Crystal; Method; Remark; Migration energy of the Mo–vacancy pair on Rh sites along [1-10] [eV]; Migration energy of the Mo–vacancy pair on Rh sites along [11-4] [eV]; Migration energy of the Mo interstitial or interstitialcy along [1-10] [eV]; Migration energy of the Mo interstitial or interstitialcy along [11-4] [eV]
Mo diffusion in the Σ9 symmetric tilt grain boundary of fcc Rh with (221) boundary plane and [1-10] tilt axis; r2SCAN; this method missed its lab check; 1.03; 1.08; 0.94; 1.24